Computed values

r2SCAN with semicore states predicts that a Zn atom (bonded to 4 O at 1.91 to 2.22 Å) in amorphous GaZnO_x (Ga/Zn = 1/1) (melt-quench model no. 6, without defects) (remark: such values missed their lab check; a learned potential made the glass) has a QCC C_Q for Zn-67 of 31.1 MHz.

r2SCAN with semicore states predicts that a Zn atom (bonded to 4 O at 1.92 to 2.10 Å) in amorphous In-Zn oxide (In:Zn = 1:5) (defect-free, quenched sample 4) (remark: such values missed their lab check; a learned potential made the glass; the sign means little, as η is near 1) has a QCC C_Q for Zn-67 of 21.6 MHz.

LAK on r2SCAN geometries gives a Zn atom (bonded to 4 O; 3.93 Å from the defect) at an O vacancy holding one H (charge +1; as H on metal; the missing O was bonded to 2 In, 1 Ga and 1 Zn; nearest metals Ga at 1.7 Å, In at 2.2 Å, In at 2.5 Å, Zn at 2.5 Å and Ga at 3.2 Å) in amorphous 2:1:3 indium-gallium-zinc oxide (remark: such values missed their lab check; a learned potential made the glass) a QCC C_Q for Zn-67 of -20.5 MHz.

HSE06 on r2SCAN geometries predicts that a Zn atom (bonded to 4 O; 3.76 Å from the defect) at an O vacancy holding two H (charge 0; as two H on metals; the missing O was bonded to 1 Ga and 3 Zn; nearest metals Ga at 1.6 Å, Zn at 2.1 Å, Zn at 2.2 Å, Zn at 2.7 Å and Zn at 3.4 Å) in amorphous 1:3:6 indium-gallium-zinc oxide (remark: such values missed their lab check; a learned potential made the glass) has a QCC C_Q for Zn-67 of 14.8 MHz.